Computed values

- LiPd in P-6m2: r2SCAN meta-GGA pressure dependence ∂ν_i/∂P of the highest-frequency vibration 10.7 cm-1/GPa, Grüneisen parameter of the highest-frequency mode 2.29, minimum of −∂ln ω_i/∂ln V over modes with ω_i ≥ 50 cm-1 1.67, incompressibility 85 GPa
- AgCd2GaSe4 in No. 121: r²SCAN+rVV10 pressure dependence ∂ν_i/∂P of the highest-frequency vibration 6.7 cm-1/GPa, Grüneisen parameter of the highest-frequency mode 1.58, minimum of −∂ln ω_i/∂ln V over modes with ω_i ≥ 50 cm-1 -0.6, incompressibility 57 GPa